Simulation summary

gaseous Co(C12H12) (C12H12 has SMILES c1c[cH-]c(CCc2ccc[cH-]2)c1), from the P-3c1 polymorph, 18 formula units per primitive cell by r2SCAN on an unrelaxed geometry taken from a crystal -> energy of the S = 3/2 state relative to the S = 1/2 state 93 kJ/mol, energy of the S = 5/2 state relative to the S = 1/2 state 514 kJ/mol